Calculated properties

At the harmonic transition-state theory on optB88-vdW//rev-vdW-DF2 level, the reaction AlBrI2* → AlBrI* + I* on Al-terminated γ-TiAl(110) (remark: the same calculation in rev-vdW-DF2 missed its lab check on barriers; the saddle is mainly another motion than the bond's breaking) shows a log10 k_fwd (s⁻¹) at 200 °C of 11.9, a log10 k_fwd (s⁻¹) at 300 °C of 12.0, a log10 k_fwd (s⁻¹) at 400 °C of 12.0, a base-10 logarithm of the per-site reverse rate constant in s⁻¹ at 300 °C and unit coverages of 11.4 and a log10 of the fraction of gas-phase collisions with the surface that lead to reaction at 300 °C of 0.0. According to harmonic transition-state theory on r²SCAN+rVV10//rev-vdW-DF2, adsorbed MoF6 + adsorbed Si → adsorbed MoF5 + adsorbed SiF on Si-terminated tetragonal MoSi2(112) (remark: the same calculation in rev-vdW-DF2 missed its lab check on barriers; the surface itself rearranges; a lower path, on which other bonds change too, may exist; only an estimate, as no saddle converged) has a log10 of the forward rate constant in site⁻¹ s⁻¹ at 200 °C and unit coverages of -17.5, a log10 of the forward rate constant in site⁻¹ s⁻¹ at 300 °C and unit coverages of -12.5, a log10 of the forward rate constant in site⁻¹ s⁻¹ at 400 °C and unit coverages of -8.9 and a base-10 logarithm of the per-site reverse rate constant in s⁻¹ at 300 °C and unit coverages of -18.6.